Simulation summary

orthorhombic Mg2CdS2Se (#36), (010) facet, film thickness 7.1 Å by MS0 -> ionization energy 6.4 eV
orthorhombic SrMg2CrN4 (#31), (010) facet, film thickness 11.2 Å by PBEsol -> ionization energy 4.1 eV